Simulation summary

Within PBEsol, a neutral gallium antisite on the scandium site in rhombohedral GaScO3 in R32 (40-atom cell) is found to have a computed largest Eg near the Fermi energy of 3.622 eV and a computed HOMO-LUMO energy gap ΔEHL of 3.622 eV.

Within PBE+D3(BJ), the (100) facet of orthorhombic NaBiS2 in Fdd2 (9.9 Å film) (remark: doubtful) is found to have a surface energy σ of 0.8 J m⁻².

Within MACE-MPA-0 (machine-learned potential), rhombohedral ZnSiO3 in R32 is found to have a Voigt–Reuss–Hill shear modulus of 77.60 GPa, a Young's modulus E in the Hill approximation of 206.7 GPa, a second-order elastic constant C11 of 314.6 GPa, a second-order elastic constant C12 of 191.8 GPa, a second-order elastic constant C13 of 102.6 GPa and a second-order elastic constant C33 of 417.7 GPa.

Within SevenNet-l3i5 (machine-learned potential), CdSb in Pbca is found to have a ΔHf of -0.1 eV atom⁻¹. As measured, CdSb (Pbca) has a formation enthalpy of -14.4 kJ/mol (298 K).

An aluminum-for-silicon substitution in B20 CoSi in P2_13 (1 in 16) was studied in PET-OMat-S+D3(BJ) (machine-learned potential), where its substitution energy E_sub equals 0.1 eV.

Within PBEsol, the (110) facet of tetragonal NbNi2In in P4/mmm (6.6 Å film) is found to have a surface energy σ of 1.5 J m⁻².

Within PBEsol, the (110) facet of cubic MnNi2Al in Fm-3m (8.1 Å film) is found to have a work function Φ of 4.8 eV.

Within LDA, the (11-20) facet of rhombohedral Hg2AsI in R3m (4.5 Å film) is found to have an IP of 5.7 eV.

Within r2SCAN, Ga substituting for Sn in SnSiO4 in C2221 (1 in 4) is found to have a net spin magnetic moment per cell of 1 μB and a maximum site-projected spin moment of 0.133 μB.

The (110) facet of zinc-blende HgSe (6.5 Å film) was studied in PBEsol, where its IP equals 5.3 eV. When HgSe (F-43m) is measured, the ionisation energy is 5.8 eV (photoelectric threshold).

The (110) facet of tetragonal CrCo in P4/mmm (5.2 Å film) was studied in PBE (remark: doubtful), where its work function Φ equals 4.6 eV.

The (110) surface of WAs in I41md (3.5 Å film) was studied in AM05 (remark: doubtful: it includes the strain energy of another functional's geometry), where its surface energy σ equals 1.6 J m⁻².